Cr2FePd2 [Cmcm, No. 63] by RPA@PBEsol (remark: doubtful: it includes the strain energy of another functional's geometry) => mixing enthalpy with respect to I4/mmm Cr3Pd2 and I4/mmm Fe3Pd2 29.75 meV/atom